Calculated properties

Task: estimate the r2SCAN+rVV10 result for a Si atom (in a molecule with no bond to the surface; bonded to 3 O and C) of intact adsorbed Si(nPr)(OMe)3 on a-SiO2 functionalized with OH at 4.1 groups/nm² (adsorbate coverage of 0.69 per nm²) (remark: one small patch, and a learned potential made the glass; the surface is metastable, as it has a lower form).
Answer: smallest bonded Si–O distance 1.63 Å, longest Si-O bond distance 1.66 Å, bond length d(Si-C) 1.84 Å and vertical position with respect to the top non-H surface atom prior to adsorption 0.6 Å